DFT results

formula	system	functional	remark	In, Ga and H hyperfine-induced ESR width (SD of the full spectrum about its centre) [mT]	rms width of the whole ESR spectrum from In, Ga and H hyperfine coupling with the dominant nucleus omitted [mT]	spin participation number divided by the number of atoms in the cell (N ≈ 170)
amorphous-phase InGaZnO4	O vacancy (charge +1; the missing O was bonded to 1 In, 1 Ga and 1 Zn; nearest metals Ga at 1.7 Å, Zn at 2.1 Å, In at 2.4 Å, Zn at 3.0 Å and Ga at 3.5 Å)	HSE06 on r2SCAN geometries	not checked against measurements; a learned potential made the glass; this form is never the stable one in HSE06	87.9	21.9	0.031